{"formula": "Ir2 Pd1 Zn3 Zr3", "sg": "P-62m, hexagonal", "case": "193Ir nuclear gamma resonance (NGR) spectrum", "xc": "DFT-r2SCAN", "QS(Ir) [mm/s]": 4.99, "iridium electric field gradient (Vzz) [×10²¹ V/m²]": 32.4, "EFG asymmetry parameter η at the Ir site": 0.00}
{"formula": "Au1 Cu1 Pt1 Sc1", "sg": "I-4m2, tetragonal", "case": "197Au nuclear gamma resonance (NGR) spectrum", "xc": "DFT-r2SCAN", "QS(Au) [mm/s]": 1.21, "gold electric field gradient (Vzz) [×10²¹ V/m²]": 11.4, "EFG asymmetry parameter η at the Au site": 0.00}
{"formula": "Au1 Ba2 Zn2", "sg": "C2/m, monoclinic", "case": "197Au nuclear gamma resonance (NGR) spectrum", "xc": "DFT-r2SCAN", "QS(Au) [mm/s]": 2.98, "gold electric field gradient (Vzz) [×10²¹ V/m²]": 27.9, "EFG asymmetry parameter η at the Au site": 0.20}
{"formula": "ScNiIrZn", "sg": "Pmmm", "case": "193Ir Mössbauer spectrum", "xc": "DFT-r2SCAN", "QS(Ir) [mm/s]": -3.08, "iridium electric field gradient (Vzz) [×10²¹ V/m²]": -19.7, "EFG asymmetry parameter η at the Ir site": 0.30}
{"formula": "Al5 Au1 Ru4", "sg": "P4/mmm, tetragonal", "case": "197Au nuclear gamma resonance (NGR) spectrum", "xc": "DFT-r2SCAN", "QS(Au) [mm/s]": -2.35, "gold electric field gradient (Vzz) [×10²¹ V/m²]": -22.2, "EFG asymmetry parameter η at the Au site": 0.00}
{"formula": "Au1 Ga4 Ir3 La2", "sg": "P-4m2, tetragonal", "case": "197Au nuclear gamma resonance (NGR) spectrum", "xc": "DFT-r2SCAN", "QS(Au) [mm/s]": 1.34, "gold electric field gradient (Vzz) [×10²¹ V/m²]": 12.6, "EFG asymmetry parameter η at the Au site": 0.00}
{"formula": "Au2 Ca4 Pd1", "sg": "R-3m, rhombohedral", "case": "197Au nuclear gamma resonance (NGR) spectrum", "xc": "DFT-r2SCAN", "QS(Au) [mm/s]": -0.55, "gold electric field gradient (Vzz) [×10²¹ V/m²]": -5.23, "EFG asymmetry parameter η at the Au site": 0.00}
{"formula": "AuInSn", "sg": "Pnma", "case": "197Au Mössbauer spectrum", "xc": "DFT-r2SCAN", "QS(Au) [mm/s]": 0.14}
{"formula": "Ce3Ru2Au2Si4", "sg": "Immm", "case": "197Au Mössbauer spectrum", "xc": "DFT-r2SCAN", "QS(Au) [mm/s]": 4.11, "gold electric field gradient (Vzz) [×10²¹ V/m²]": 38.6, "EFG asymmetry parameter η at the Au site": 0.15}
{"formula": "YIr2Ga3", "sg": "Cmcm", "case": "193Ir Mössbauer spectrum", "xc": "DFT-r2SCAN", "QS(Ir) [mm/s]": -2.45, "iridium electric field gradient (Vzz) [×10²¹ V/m²]": -14.3, "EFG asymmetry parameter η at the Ir site": 0.83}
{"formula": "MgIr4B4", "sg": "P42/nmc", "case": "193Ir Mössbauer spectrum", "xc": "DFT-r2SCAN", "QS(Ir) [mm/s]": -1.26, "iridium electric field gradient (Vzz) [×10²¹ V/m²]": -7.13, "EFG asymmetry parameter η at the Ir site": 0.97}
{"formula": "Au2 Nb2 Rh1", "sg": "Immm, orthorhombic", "case": "197Au nuclear gamma resonance (NGR) spectrum", "xc": "DFT-r2SCAN", "QS(Au) [mm/s]": -0.85, "gold electric field gradient (Vzz) [×10²¹ V/m²]": -7.68, "EFG asymmetry parameter η at the Au site": 0.51}